DFT results

* scandium gallium aluminum sulfide Sc$_{2}$GaAlS$_{6}$ in #146: PBE electron effective mass m* 1.19 m_0
* ordered Si$_{0.25}$Ge$_{0.75}$ in #63: PBE (remark: doubtful: the gap is so narrow that the bands may be inverted) electron effective mass m* 0.09 m_0